DFT results

| compound | space group | case | method | result | measured |
|---|---|---|---|---|---|
| rhombohedral GeSe | R3m | - | r2SCAN+rVV10 | density 5.49 g/cm³; cohesive energy 3.57 eV/atom | GeSe (Pnma): cohesive energy 642 kJ/mol (heats of formation); GeSe (orthorhombic, Pnma): density 5.52 g/cm³ |
| hexagonal Al₃CaPt₂ | P6/mmm | - | DFT (PBE) | density 7.77 g/cm³; energy above competing phases 72 meV/atom; cohesive energy 4.74 eV/atom; states at Fermi level 0.47 per eV per atom | - |
| orthorhombic BCoRe | Pnma | - | DFT (PBE) | density 14.19 g/cm³; energy above competing phases 2 meV/atom; cohesive energy 6.65 eV/atom; states at Fermi level 0.67 per eV per atom | - |
| double perovskite AgCl₆Rb₂Sb | - | - | DFT (r2SCAN) | density 3.39 g/cm³; energy above competing phases 11 meV/atom; cohesive energy 2.94 eV/atom | - |
| trigonal Mg₂S₃Zn | P-3m1 | - | r2SCAN+rVV10 | density 3.42 g/cm³; cohesive energy 3.78 eV/atom | - |
| In4GaP5 | I-4 | - | DFT (r2SCAN) | density 4.63 g/cm³; energy above competing phases 8 meV/atom; cohesive energy 3.34 eV/atom | - |
| hexagonal PtScSi | P-62m | - | DFT (r2SCAN) | density 8.94 g/cm³; cohesive energy 5.95 eV/atom; states at Fermi level 0.281 per eV per atom | - |
| tetragonal Al₄IrSi₂Tb | P4/mmm | - | DFT (PBE) | density 5.97 g/cm³; states at Fermi level 0.26 per eV per atom | - |
| TiVMn2Ga | I4mm | - | DFT (r2SCAN) | density 6.36 g/cm³; cohesive energy 4.02 eV/atom; states at Fermi level 0.495 per eV per atom | - |
| orthorhombic AgCl₂InO | Pmmn | - | DFT (r2SCAN) | density 4.92 g/cm³; energy above competing phases 24 meV/atom; cohesive energy 3.37 eV/atom | - |
| monoclinic Nb₂S₄V | Cc | - | r2SCAN+rVV10 | density 5.00 g/cm³; cohesive energy 5.74 eV/atom | - |
| trigonal NaSeTeY | P3m1 | - | r2SCAN+rVV10 | density 4.67 g/cm³; energy above competing phases 30 meV/atom; cohesive energy 4.43 eV/atom | - |
| RbMnCl3 | Pm-3m | - | r2SCAN+U+rVV10 | density 3.21 g/cm³; energy above competing phases -11 meV/atom | RbMnCl3 (hexagonal, hexagonal BaTiO3 type, P63/mmc): density 3.1 g/cm³ (immersion) |
| YPS | P21/m | no spin | DFT (r2SCAN) | density 4.27 g/cm³; cohesive energy 5.27 eV/atom; states at Fermi level 0.009 per eV per atom | - |
| tetragonal B₄Sc | P4/mbm | - | DFT (PBE) | density 3.11 g/cm³; cohesive energy 6.30 eV/atom; states at Fermi level 0.12 per eV per atom | - |
| monoclinic BiCu₂F₇ | C2/c | - | DFT (r2SCAN) | density 5.06 g/cm³; cohesive energy 3.69 eV/atom | - |
| tetragonal IrLa₄LuPb₂ | I4/mcm | - | DFT (r2SCAN) | density 9.03 g/cm³; cohesive energy 4.81 eV/atom; states at Fermi level 0.63 per eV per atom | - |
| tetragonal BaBe₂GaP₃ | P4₂/mmc | - | DFT (r2SCAN) | density 3.99 g/cm³; energy above competing phases 98 meV/atom; cohesive energy 3.90 eV/atom | - |
| Cs2PtCl4 | P4/mmm | - | r2SCAN+rVV10 | density 4.02 g/cm³; energy above competing phases 45 meV/atom; cohesive energy 3.49 eV/atom | - |
| orthorhombic Ga₂Se₃ | Imm2 | - | DFT (PBE) | density 4.75 g/cm³; energy above competing phases 8 meV/atom; cohesive energy 3.20 eV/atom | Ga2Se3 (phase not stated): cohesive energy 3.37 eV per atom (heats of formation) |
| PbCuO2 | Imma | - | DFT (r2SCAN) | density 8.86 g/cm³; energy above competing phases 37 meV/atom; cohesive energy 4.05 eV/atom | - |
| TlAsS2 | P21 | - | r2SCAN+rVV10 | density 5.41 g/cm³; energy above competing phases 40 meV/atom; cohesive energy 3.18 eV/atom | TlAsS2 (lorandite, P21/c): density 5.53 g/cm³ (specific gravity of mineral) |
| tetragonal NbO₃Rb | P4bm | - | r2SCAN+rVV10 | density 5.57 g/cm³; cohesive energy 5.99 eV/atom | - |
| tetragonal CuO₄Re | I-4 | - | DFT (r2SCAN) | density 3.80 g/cm³; cohesive energy 5.20 eV/atom | CuO4Re (phase not stated): density 5.7 g/cm³ |
| monoclinic Br₂HMn₂O₂ | Pm | - | r2SCAN+rVV10 | density 4.40 g/cm³; energy above competing phases 143 meV/atom; cohesive energy 3.94 eV/atom | - |
| Sc9Cl11 | Amm2 | - | DFT (r2SCAN) | density 2.43 g/cm³; energy above competing phases 33 meV/atom; cohesive energy 4.35 eV/atom; states at Fermi level 0.26 per eV per atom | - |
| tetragonal DyGeTi | P4/nmm | - | DFT (PBE) | density 7.43 g/cm³; energy above competing phases -19 meV/atom; states at Fermi level 0.75 per eV per atom | - |
| FeO2 | P-1 | - | DFT (r2SCAN) | density 5.52 g/cm³; cohesive energy 4.67 eV/atom; states at Fermi level 0.21 per eV per atom | - |
| orthorhombic Cu₂HgS₂ | Amm2 | - | DFT (r2SCAN) | density 6.82 g/cm³; energy above competing phases 65 meV/atom; cohesive energy 3.01 eV/atom | - |
| Ba2CuPdO4 | P21/m | - | DFT (r2SCAN) | density 6.24 g/cm³; energy above competing phases 30 meV/atom; cohesive energy 4.74 eV/atom | - |
| orthorhombic Cl₆Mn₂Sn | Pnnm | - | r2SCAN+U | density 3.23 g/cm³; energy above competing phases 43 meV/atom | - |
| cubic AuKLaSb | F-43m | - | r2SCAN+rVV10 | density 7.09 g/cm³; energy above competing phases 171 meV/atom; cohesive energy 3.72 eV/atom | - |